DFT results

| compound | symmetry | functional | remark | result |
|---|---|---|---|---|
| TiBrCl | C2/m, No. 12 | r²SCAN | - | total magnetic moment per atom 0.00 μB per atom |
| Pb₃CdO₄Br₂ | I4̄m2, No. 119 | HSE | - | computed Eg 1.19 eV |
| K₂VBr₂Cl₄ | I4/m, No. 87 | r2SCAN+U | the magnetic order is undecided | total magnetic moment per atom 0.11 μB per atom |
| Mn₃Fe₂VO₈ | R3m, No. 160 | r2SCAN+U | - | volumetric mass density 4.81 g/cm3; formation energy with respect to competing phases 39 meV atom⁻¹ |